First-principles data

[PBEsol + SOC + Landauer transport] CsCl-type IrAl(110) / O (15.8 atoms/nm²) / CsCl-type IrAl(110) stack, listed from the bottom up, close-packed rows parallel (remark: the same calculation in r2SCAN missed its lab check on sharp joins of pure metals; an idealized interface; a lower structure may exist): specific resistance (resistance × area) = 106 fΩ m², mean electron reflection probability = 97.0 %, conductance per area from the Landauer formula = 0.009162 ×10¹⁵ S/m²